GGA-PBEsol gives Hf2GeO6 (P-3m1) (remark: doubtful) a conduction-band effective mass of 0.84 mₑ.
DFT-LDA predicts that rock-salt MgO has a conduction-band effective mass of 0.34 mₑ.
GGA-PBE predicts that K2PbO3 (Cmcm) has a conduction-band effective mass of 0.46 mₑ.
GGA-PBE gives Ge3Si3N8 (Pm) (under uniaxial strain of +3% in the [100] direction) a conduction-band effective mass of 0.37 mₑ.
GLLB-SC predicts that rhombohedral BaTiO3 (-1% (0001) biaxial strain) has a conduction-band effective mass of 1.03 mₑ. Experimentally, unstrained BaTiO3 (P4mm) has an electron mass of 6.5 m_e.
SCAN gives Hf3ZrO8 (Pmm2) (on the lattice of Hf3TiO8) a conduction-band effective mass of 1.16 mₑ.
GGA-PBEsol gives a sheet of W3S4Se2 (remark: doubtful) a conduction-band effective mass of 0.33 mₑ.
DFT-LDA predicts that B4 MgS has a conduction-band effective mass of 0.25 mₑ.
r2SCAN meta-GGA predicts that ZrHf2N4 (R3m) has a conduction-band effective mass of 0.29 mₑ.
PBE+D3(BJ) predicts that InGaS2 (P6_3mc) (-1.5% (0001) biaxial strain) has a conduction-band effective mass of 0.18 mₑ.
DFT-LDA predicts that KLiNb2O6 (R32) (P = 8 GPa) has a conduction-band effective mass of 0.48 mₑ.
vdW-DF-cx predicts that Be3MgS2Te2 (R3m) has a conduction-band effective mass of 0.41 mₑ.
PBE+D3(BJ) predicts that ZnCdSeTe (Pmm2) (under uniaxial strain of -1% in the [010] direction) has a conduction-band effective mass of 0.07 mₑ.
GFN1-xTB (tight binding) predicts that GeSi2N4 (P2_1/m) (under uniaxial strain of +2.4% in the [001] direction) has a conduction-band effective mass of 0.91 mₑ.
r²SCAN+rVV10 gives Al2SeS (P-6m2) a conduction-band effective mass of 0.50 mₑ.
GGA-PBE gives CdZnW2O8 (P2) (+2.4% strain along [100], no Poisson relaxation) (remark: doubtful) a conduction-band effective mass of 1.59 mₑ.